Simulation summary

## trirutile zinc tantalate
GGA-PBEsol results
remark: doubtful: two programs disagree under PBEsol
extinction coefficient at 193 nm: 1.275